Simulation summary

## the gas-phase dissociation TaO(OH)3 → TaO(OH)2 + OH
r2SCAN-D4//ωB97X-D3(BJ) results
remark: not checked against measurements
bond strength (BDE, 0 K): 5.44 eV